Calculated properties

With optB88-vdW//r2SCAN+rVV10, we obtain for bis(ethylcyclopentadienyl)ruthenium adsorbed on a full inhibitor layer of aniline (bound by aniline → C6H6N* + H*; 1.7 per nm²) on bare amorphous HfO2 (1.19 nm² cell) (remark: not checked against measurements; crowded by its periodic images; one patch of a glass that a learned potential made) a molecular ΔE$_{ads}$ (negative for binding) of -1.21 eV.
Calculations on MoCl5 adsorbed on a full inhibitor layer of CF3C2H4SH (bound by CF3C2H4SH → C3H4SF3* + ½ H2; 6.1 per nm²), less one molecule per cell, on bare W(110) (1.48 nm² cell) with r2SCAN+rVV10 (remark: not checked against measurements; it binds more strongly between the inhibitors; the reference layer relaxed to a lower form) yield a molecular ΔE$_{ads}$ (negative for binding) of -0.57 eV.